DFT results

When a Ga atom (bonded to 4 O at 1.82 to 1.88 Å) (the higher in coupling of 2 such) in amorphous InGaZnO4 (cooled at 3 K/ps) (defect-free, quenched sample 6) is calculated with LAK on r2SCAN geometries (remark: such values missed their lab check; a learned potential made the glass), the quadrupole coupling C_Q of ⁷¹Ga is 22.2 MHz.
When a Ga atom (bonded to 4 O; 2.40 Å from the defect) at interstitial H (charge +1; as a hydroxyl; nearest metals Ga at 2.4 Å, Ga at 2.4 Å, Ga at 2.6 Å, Ga at 2.9 Å and Ga at 2.9 Å) in amorphous GaZnO_x (Ga/Zn = 2/1) is calculated with r²SCAN (remark: such values missed their lab check; a learned potential made the glass; includes a lasting rearrangement of the glass), the quadrupole coupling C_Q of ⁷¹Ga is -24.7 MHz and the field-gradient asymmetry η is 0.42.
We ran r2SCAN with semicore states on a Ga atom (bonded to 5 O at 1.91 to 2.04 Å) in amorphous In-Ga-Zn-O (In:Ga:Zn = 1:4:1) (defect-free, quenched sample 5) (remark: such values missed their lab check; a learned potential made the glass) and found that its quadrupole coupling C_Q of ⁷¹Ga is -12.6 MHz.
We ran LAK on r2SCAN geometries on a Ga atom (bonded to 4 O; 3.65 Å from the defect) at an O vacancy (charge +2; the missing O was bonded to 3 In and 1 Ga; nearest metals In at 2.4 Å, In at 2.4 Å, In at 2.5 Å, Ga at 2.6 Å and Ga at 2.6 Å) in amorphous In-Ga-Zn-O (In:Ga:Zn = 2:3:1) (remark: such values missed their lab check; a learned potential made the glass; includes a lasting rearrangement of the glass) and found that its quadrupole coupling C_Q of ⁷¹Ga is 18.5 MHz.
When a Ga atom (bonded to 4 O; 3.94 Å from the defect) at an O vacancy (charge 0; the missing O was bonded to 2 Ga and 1 Zn; nearest metals Ga at 1.2 Å, Ga at 1.6 Å, Zn at 2.1 Å, Zn at 2.8 Å and Ga at 3.2 Å) in amorphous GaZnO_x (Ga/Zn = 1/1) is calculated with r²SCAN (remark: such values missed their lab check; a learned potential made the glass), the quadrupole coupling C_Q of ⁷¹Ga is -9.7 MHz and the field-gradient asymmetry η is 0.84.
We ran HSE06 on r2SCAN geometries on a Ga atom (bonded to 4 O and 1 H; to 6 O without the defect; 1.77 Å from the defect) at an O vacancy holding one H (charge -1; as H on metal; the missing O was bonded to 1 In, 2 Ga and 1 Zn; nearest metals Ga at 1.8 Å, In at 1.9 Å, Ga at 2.3 Å, Zn at 2.3 Å and Ga at 3.5 Å) in amorphous In-Ga-Zn-O (In:Ga:Zn = 3:2:1) (remark: such values missed their lab check; a learned potential made the glass; metals trap two of the electrons, and in HSE06 such forms are almost never as stable as charge +1; the sign means little, as η is near 1) and found that its quadrupole coupling C_Q of ⁷¹Ga is -12.1 MHz.
When a Ga atom (bonded to 4 O; 2.96 Å from the defect) at interstitial H (charge -1; as a hydroxyl; nearest metals Ga at 2.3 Å, Ga at 2.4 Å, Ga at 2.6 Å, Ga at 3.0 Å and In at 3.3 Å) in amorphous InGaO_x (In/Ga = 1/2) is calculated with r²SCAN (remark: such values missed their lab check; a learned potential made the glass; metals trap two of the electrons, and in HSE06 such forms are almost never as stable as charge +1), the quadrupole coupling C_Q of ⁷¹Ga is -11.9 MHz and the field-gradient asymmetry η is 0.85.
We ran LAK on r2SCAN geometries on a Ga atom (bonded to 4 O; 2.87 Å from the defect) at interstitial H (charge -1; as H on metal; nearest metals Ga at 1.5 Å, Ga at 2.3 Å, Ga at 2.9 Å, Ga at 3.3 Å and In at 3.4 Å) in amorphous InGaO_x (In/Ga = 1/5) (remark: such values missed their lab check; a learned potential made the glass; usually not the lowest form at this charge) and found that its quadrupole coupling C_Q of ⁷¹Ga is -25.7 MHz.
When a Ga atom (bonded to 4 O at 1.81 to 1.89 Å) in amorphous In-Ga-Zn-O (In:Ga:Zn = 1:3:6) (defect-free, quenched sample 6) is calculated with r2SCAN with semicore states (remark: such values missed their lab check; a learned potential made the glass), the quadrupole coupling C_Q of ⁷¹Ga is 19.5 MHz.
When a Ga atom (bonded to 4 O; 3.71 Å from the defect) at an O vacancy holding one H (charge -1; as H on metal; the missing O was bonded to 3 Ga; nearest metals Ga at 1.5 Å, Ga at 1.5 Å, Ga at 1.8 Å, Ga at 3.3 Å and Ga at 3.5 Å) in amorphous Ga-Zn oxide (Ga:Zn = 5:1) is calculated with r²SCAN (remark: such values missed their lab check; a learned potential made the glass; metals trap two of the electrons), the quadrupole coupling C_Q of ⁷¹Ga is 16.8 MHz and the field-gradient asymmetry η is 0.24.
We ran LAK on r2SCAN geometries on a Ga atom (bonded to 4 O at 1.82 to 1.92 Å) in amorphous InGaO_x (In/Ga = 2/1) (defect-free, quenched sample 4) (remark: such values missed their lab check; a learned potential made the glass) and found that its quadrupole coupling C_Q of ⁷¹Ga is -17.9 MHz.
We ran LAK on r2SCAN geometries on a Ga atom (with a share of the trapped electrons; neighbours O at 1.89, 1.89 and 2.01 Å; nearest metal Ga at 2.53 Å; 1.37 Å from the defect) at an O vacancy (charge 0; the missing O was bonded to 3 Ga; nearest metals Ga at 1.4 Å, Ga at 1.5 Å, Ga at 2.3 Å, Ga at 3.3 Å and Ga at 3.3 Å) in Ga2O3 (amorphous) (remark: such values missed their lab check; a learned potential made the glass; the sign means little, as η is near 1) and found that its quadrupole coupling C_Q of ⁷¹Ga is -25.5 MHz and its field-gradient asymmetry η is 0.86.